First-principles data

NaCoGeO$_4$ [Imma, no. 74] / r2SCAN / density: 5.02 g/cm^3 / cohesive energy per atom: 4.66 eV atom⁻¹
LiNi$_5$O$_5$F [P4/mmm, no. 123] / r2SCAN+U / density: 6.10 g/cm^3 / ΔE vs. competing phases: 35 meV per atom
BaAl$_2$As$_2$O$_7$ [Cm, no. 8] / r2SCAN / density: 3.50 g/cm^3 / ΔE vs. competing phases: 56 meV per atom / cohesive energy per atom: 5.39 eV atom⁻¹
CsRb$_2$Au$_3$Bi$_2$ [P6$_3$/mmc, no. 194] / r2SCAN+rVV10 / density: 7.81 g/cm^3 / ΔE vs. competing phases: 73 meV per atom / cohesive energy per atom: 2.73 eV atom⁻¹